Within r²SCAN+rVV10, the band of the bend of OH bonded to Hf and Si (one mode per cell) at the reacting site after the step Hf-O-H* + ZrCl4 → Hf-O-ZrCl3* + HCl (earlier: HfCl4 binds at O-H and loses Cl as HCl, then H2O replaces the grafted group's Cl with OH, releasing HCl (three times)) on α-cristobalite SiO2(101) with 4.9 single silanols per nm² (1.6 nm² cell) (remark: not checked against measurements; the product may have lower forms) is found to have an absolute IR intensity A per cell (E-field perpendicular to the surface) of 130 km/mol.
The band of the bend of OH bonded to two Al and Hf (mixed with the skeletal bend at CH bonded to two C; the 3rd highest in wavenumber of 3 such; 3 modes per cell) at the reacting site after the step O-H* + Hf(MeCp)2Me(OMe) → O-Hf(MeCp)2(OMe)* + CH4 on OH-terminated α-Al$_2$O$_3$(0001) with 15.3 bridging OH nm⁻² (1.4 nm² supercell) was studied in DFT (PBEsol) (remark: not checked against measurements; the product may have lower forms; rough, from few k-points), where its in-plane IR intensity per cell (x + y) equals 340 km/mol.
Within DFT (PBEsol), the band of the twist of NH2 bonded to two Si (mixed with the Mo-N stretch of N bonded to Mo and Si; one mode per cell) at the reacting site before the step N-MoCl4* + NH3 → N-MoCl3(NH2)* + HCl (earlier: MoCl5 binds at N-H and loses Cl as HCl; one surface proton had also moved) on β-Si3N4(0001) with 6.0 NH2 and 6.0 NH per nm² (1.5 nm² cell) (remark: not checked against measurements) is found to have an absolute IR intensity A per cell (E-field perpendicular to the surface) of 75 km/mol.
Within DFT (PBEsol), the band of the Si-H stretch of SiH bonded to Ge and two Si (one mode per cell) at the reacting site after the step SiH2Cl2(g) → SiHCl2* + H* (at the two atoms of one dimer (bare Si and bare Si)) on clean Si0.75Ge0.25(001)-2×1 (2.4 nm² supercell) (remark: not checked against measurements; the product may have lower forms; rough, from few k-points) is found to have an in-plane IR intensity per cell (x + y) of 5.0 km/mol.
Within rev-vdW-DF2, the band of the bend of SiH bonded to Ge and two Si (2 modes per cell) at the reacting site before the step SiH2Cl* → SiH* + HCl(g) (at two bonded surface atoms (Ge-SiH2Cl and Ge-H)) on otherwise H-terminated Si(110) (1.3 nm² supercell) (remark: not checked against measurements) is found to have an absolute IR intensity A per cell (E-field perpendicular to the surface) of 1.5 km/mol.
The band of the O-H stretch of OH bonded to Ge (the lower in wavenumber of 2 such; one mode per cell) at the reacting site after the step O-H* + HfCl4 → O-HfCl3* + HCl on dimerized Ge(100)-(2×1) slab with one Ge–OH and one Ge–H bond per dimer (all Ge–OH on the same side of the row) (1.3 nm² supercell) was studied in DFT (PBEsol) (remark: not checked against measurements; the product may have lower forms), where its absolute IR intensity A per cell (E-field perpendicular to the surface) equals 6.1 km/mol.
The band of the O-H stretch of OH bonded to Hf and Zn (one mode per cell) at the reacting site after the step O-H* + ZnEt2 → O-ZnEt* + C2H6 on hydroxylated m-HfO$_2$(-111) with 2.3 terminal and 2.3 bridging OH groups per nm² (1.3 nm² supercell) was studied in r²SCAN+rVV10 (remark: not checked against measurements; the product may have lower forms), where its absolute IR intensity A per cell (E-field perpendicular to the surface) equals 6.0 km/mol.
The band of the wag of NH2 bonded to Al and N (one mode per cell) at the reacting site after the step N2H4(g) → N2H3* + H* (at two bonded surface atoms (bare Al and bare N)) on clean AlN(10-10) (1.2 nm² supercell) was studied in rev-vdW-DF2 (remark: not checked against measurements; the product may have lower forms), where its absolute IR intensity A per cell (E-field perpendicular to the surface) equals 30 km/mol.
Within r²SCAN+rVV10, the band of the bend of GaH bonded to three N (9 modes per cell) on GaN(0001), with H on three in four of the top Ga atoms (1.0 nm² cell) (remark: not checked against measurements; the slab has an unscreened polarization field) is found to have an absolute IR intensity A per cell (E-field perpendicular to the surface) of 0.0 km/mol.